Computed values

B2 MgAg (space group Pm-3m)
functional: PBEsol
Drude plasma energy ħω_p averaged over directions: 8.514 eV
directionally averaged resistivity–mean free path product: 9.128 10⁻¹⁶ Ω m²
Poisson's ratio from the Hill-averaged bulk and shear moduli: 0.311
v_L (polycrystal): 4.312 km/s
S-wave velocity of the polycrystalline material: 2.257 km/s
Debye temperature from elastic constants: 288.6 K

Mg6Zn2BN (space group P4/mmm, #123), neutral boron monovacancy (V_B), cell size N_atoms = 40
functional: PBEsol
DOS near E_F (about ±0.4 eV): 0.340 states/eV per atom

GeSi3C3Sn (space group R3m), neutral Si vacancy (site 3 of 3), 32-atom cell, from the pure elements
functional: PET-OMat-S (machine-learned potential)
defect formation energy: -0.41 eV

ordered Cd0.5Hg0.5S(11-20) surface (space group R3m, #160), t_film = 10.5 Å
functional: PBE0@PBE
IP: 6.76 eV

ScCdInO4(11-20) surface (space group R3m, #160), t_film = 5.2 Å
functional: PBE
IP: 5.37 eV

PbSi5C6 (space group P3m1, #156), neutral copper interstitial (Cu_i), 36 atoms per supercell, pure elements as reference
functional: PBE
remark: doubtful: it includes the strain energy of another functional's geometry
defect formation energy: 4.68 eV

K8SnPbI12 (space group P2/m, #10)
functional: PET-OMat-S+D3(BJ) (machine-learned potential)
formation energy from the elements: -1.50 eV atom⁻¹

V2N(1 1 0) surface (space group I41/amd, #141), t_film = 5.6 Å
functional: vdW-DF2
DOS near E_F (about ±0.2 eV): 1.028 states/eV per atom

TiMn2 Laves phase, chromium-on-manganese substitution (Cr_Mn) (site 2 of 2), with 12.5% chromium
functional: PBE
DOS near E_F (about ±0.4 eV): 1.282 states/eV per atom

Ga6P3Sb2As (space group P1, #1)
functional: r2SCAN
length of lattice vector a: 5.699 angstrom
lattice constant b: 6.998 angstrom
c lattice constant: 8.100 angstrom

ZrTaNb2N4(11-20) surface (space group P3m1, #156), t_film = 4.5 Å
functional: PBEsol
mean NN distance: 2.029 angstrom
film thickness t from the outermost nuclear positions: 2.995 angstrom
shortest interatomic distance: 1.963 angstrom

AgIn(1 0 0) surface (space group C2/m, #12), t_film = 12.2 Å
functional: PBEsol
E_vac − E_F: 4.18 eV

orthorhombic ZnGeN2 (space group Pna21)
functional: PBE+D3
calculated bandgap: 1.84 eV
expt.: band gap 3.3 eV (orthorhombic)

W4Mo (space group R-3m), (0001) surface, 13.6 Å film
functional: r2SCAN
DOS near E_F (about ±0.2 eV): 0.538 states/eV per atom

ZrRuV (space group P-62m, #189)
functional: PBE
DOS near E_F (about ±0.4 eV): 1.038 states/eV per atom

SnGe7C4 (space group Cm), P substituting for Ge (site 1 of 7), 1 in 21
functional: PBEsol
DOS near E_F (about ±0.4 eV): 0.203 states/eV per atom